Calculated properties

| Crystal | Symmetry | System | Method | Result |
|---|---|---|---|---|
| Co2PtCu2Al3 | Pmm2 | - | PBEsol | unit-cell edge length a 2.852 Å; unit-cell parameter b 4.064 Å; c-axis length 8.415 Å; theoretical density 8.868 g/cc; ⟨d_NN⟩ 2.463 Å; Pt–neighbour distance averaged over the 12 closest atoms 2.655 Å |
| MgNi | P6₃/mmc | - | MACE-MPA-0 (machine-learned potential) | cell volume per atom 15 Å³ per atom |
| wolframite-type InVO4 | P2/c | Y substituting for In, 1 in 4 | r2SCAN | energy of substitution -5.6 eV |
| Rb2CdO2 | Pbcn | (001) surface, 9.4 Å film | PBEsol | E_surf 0.4 J m⁻² |
| TaNbCAs | P-6m2 | Bi substituting for As (next to 6 Nb), 1 in 8 | OFR2 | density of electronic states g(E) within roughly 0.4 eV on either side of the Fermi level 0.355 states/eV per atom |
| Zr₂CoGa(100) slab | P2₁/m | 10.2 Å film | PBEsol | density of electronic states g(E) within roughly 0.2 eV on either side of the Fermi level 0.660 states/eV per atom |
| NiV₂F₁₂ | P-1 | sheet, 2 layers | HSE06 | theoretical E_gap 3.3 eV |
| Hf2CuSi4 | Cmcm | (001) surface, 9.1 Å film | LDA | density of electronic states g(E) within roughly 0.2 eV on either side of the Fermi level 0.453 states/eV per atom |